Within derived from a search for surface states (r²SCAN), mercury indium selenide (I-42m, tetragonal) is found to have a surface-to-bulk band gap ratio at the slab's level of theory of 90 %.